DFT results

Calculations on monoclinic sodium technetium fluoride (Na2TcF7) (C2/c) with DFT-HSE06 yield a computed electronic band gap of 3.9 eV.

With DFT-r2SCAN, we obtain for Ba3CuRu2O9 (P21/m) a largest sphere-integrated spin magnetisation of 1.37 μB and an E(best non-AM order) − E(best AM order) of -1.5 meV per magnetic atom.

Calculations on trigonal CaSn(SO4)2 (P-3m1) with DFT-r2SCAN yield a bulk modulus K of 65 GPa.

With DFT-HSE06, we obtain for BaMnO2At (Cmcm) a computed electronic band gap of 3.2 eV.